Calculated properties

* gaseous PO(OMe)2, name: dimethoxooxophosphorus: ωB97M-V without VV10//ωB97X-D3(BJ) μ 1.40 D